Crystal, Symmetry, System, Theory, Volume per atom [Å^3/atom]
Ni8B3C, P422, (110) plane strained biaxially by -1.2%, DFT (PBEsol), 8.3